First-principles data

Q: What does r2SCAN-L give for CaMg4Rh (Pmma)?
A: The DOS within ~0.4 eV of EF is 0.540 states/eV per atom.

Task: estimate the r2SCAN+SOC result for a sheet of W2SeTe3 (Cm) (1 layer).
Answer: calculated bandgap 0.97 eV

Task: estimate the r²SCAN result for the point defect P_S (site 1 of 2) in KS (potassium sulfide) (P-62m) (substitution level 1/18).
Answer: substitution energy 1.96 eV

Q: What does HSE give for the (11-20) surface of Nb2VWC3 (R3m) (7.7 Å film) (remark: doubtful: it includes the strain energy of another functional's geometry)?
A: The specific surface energy is 3.07 J/m^2.

Q: What does HSE give for a (100) film of PtSiS (about 9 Å thick, with O for the outermost S)?
A: The EA is 4.77 eV.

Q: What does HSE give for the point defect Cl_Se in HfSeTe (I-4m2) (substitution level 1/8)?
A: The calculated largest energy gap near the Fermi level is 0.378 eV and the calculated electronic gap between occupied and empty levels is 0.000 eV.

Q: What does r²SCAN give for a (010)-oriented surface of MnB4 (manganese boride) (Pnnm) (d_slab = 16.0 Å)?
A: The DOS within ~0.2 eV of EF is 0.107 states/eV per atom and the highest spin moment of any atom is 1.832 Bohr magnetons.

Q: What does HSE give for RhCo (P4mm)?
A: The calculated bandgap is 0.00 eV.

Q: What does r2SCAN+rVV10 give for the point defect Li_Si in Co2FeSi (cobalt iron silicide) (Fm-3m) (substitution level 1/8)?
A: The DOS within ~0.4 eV of EF is 0.181 states/eV per atom, the degree of spin polarisation around EF is 70.90 %, the total spin moment per cell is 45 Bohr magnetons and the highest spin moment of any atom is 3.052 Bohr magnetons.

Q: What does HISS give for Ca3MnN3 (calcium manganese nitride) (Cmcm)?
A: The calculated largest energy gap near the Fermi level is 2.133 eV, the calculated electronic gap between occupied and empty levels is 2.133 eV and the highest spin moment of any atom is 1.875 Bohr magnetons.

Q: What does rVV10 give for GaGeSe (R-3m) (remark: without LO-TO splitting)?
A: The top zone-centre optical mode is 285 cm⁻¹.

Q: What does HSE give for Zn2SnSiP4 (I-4)?
A: The calculated largest energy gap near the Fermi level is 1.964 eV and the calculated electronic gap between occupied and empty levels is 1.964 eV.

Task: estimate the HSEsol result for SnF3 (tin fluoride) (Fm-3m).
Answer: calculated bandgap 4.29 eV

Task: estimate the DFT-LDA result for the point defect Se_S in a sheet of YSI (substitution level 1/12) (remark: doubtful: it includes the strain energy of another functional's geometry).
Answer: substitution energy 0.64 eV

Q: What does SOGGA give for the point defect Fe_Ti in L12 TiRh3 (substitution level 1/8) (remark: doubtful: it includes the strain energy of another functional's geometry)?
A: The substitution energy is 2.55 eV.

Q: What does HSE give for ordered Cd0.2Hg0.6Zn0.2Te (R3m)?
A: The calculated largest energy gap near the Fermi level is 0.410 eV and the calculated electronic gap between occupied and empty levels is 0.410 eV.

Q: What does SCAN+rVV10 give for Ba2SrV3O9 (barium strontium vanadium oxide) (P-3m1) (remark: doubtful: it includes the strain energy of another functional's geometry)?
A: The enthalpy of mixing ΔH_mix from the Pm-3m end members BaVO3 and SrVO3 is 1.932 meV atom⁻¹.

Q: What does GGA-PBEsol give for BaGe7As10P2 (P-1)?
A: The V/N is 23.3 A^3/atom.

Task: estimate the BEEF-vdW result for a (110)-oriented surface of intermetallic Sc3NiZn2 (P4/mmm) (d_slab = 4.6 Å).
Answer: DOS within ~0.2 eV of EF 1.343 states/eV per atom

Q: What does r2SCAN+D3(BJ) give for TaHf2S4Te2 (Cm)?
A: The calculated density is 7.048 g/cm3, the mean nearest-neighbour distance is 2.572 angstrom, the a is 18.64 angstrom, the lattice parameter b is 3.506 angstrom, the lattice parameter c is 6.944 angstrom and the ∠(a, c) of the conventional cell is 107.0 °.

Task: estimate the rMS-RPBEl result for intermetallic RhIn2 (Fm-3m).
Answer: DOS within ~0.2 eV of EF 0.512 states/eV per atom and average Fermi velocity 8.562 10⁵ m/s

Task: estimate the optB88-vdW result for a (10-10)-oriented surface of Pd6Sb2P (P-62m) (d_slab = 12.0 Å).
Answer: calculated bandgap 0.00 eV

Q: What does PET-OMat-S (machine-learned potential) give for the point defect V_Ta[0] (next to 8 Mo) in intermetallic Ta4Mo3Ir (Pmmm) (32-atom supercell, elemental reference states)?
A: The E_form is 4.85 eV.

Q: What does r²SCAN give for LaCu2GaGe (lanthanum copper gallium germanide) (I4mm)?
A: The a is 4.246 angstrom and the lattice parameter c is 10.10 angstrom.